- triclinic Hg3O8Re2 (space group P-1): r²SCAN+rVV10 magnetic moment per atom 0.00 μ_B/atom
- orthorhombic Ge3IrLiMn7 (space group Imm2): r2SCAN magnetic moment per atom 0.23 μ_B/atom
- LaMnGa3 (space group I4mm): r2SCAN magnetic moment per atom 0.79 μ_B/atom
- tetragonal La9P7Rh2Si2 (space group I4/mmm): r2SCAN magnetic moment per atom 0.00 μ_B/atom
- rhombohedral F12Li4Ni3 (space group R-3): r²SCAN+U (remark: the magnetic order is undecided) magnetic moment per atom 0.21 μ_B/atom
- monoclinic AsAu2KP2 (space group C2/c): r²SCAN+rVV10 magnetic moment per atom 0.00 μ_B/atom
- rhombohedral C5GdNb4 (space group R-3m): r2SCAN magnetic moment per atom 0.70 μ_B/atom
- tetragonal Cl6MoTl2 (space group I4/mmm): r²SCAN+U+rVV10 magnetic moment per atom 0.00 μ_B/atom
- monoclinic HO2V (space group Pc): r²SCAN+U magnetic moment per atom 0.00 μ_B/atom
- rhombohedral AcO6Ra2Sb (space group R3): r²SCANh magnetic moment per atom 0.00 μ_B/atom
- rhombohedral F6PbPd (space group R-3): r²SCAN+rVV10 magnetic moment per atom 0.00 μ_B/atom
- monoclinic GaNaTe2 (space group C2/c): r2SCAN magnetic moment per atom 0.00 μ_B/atom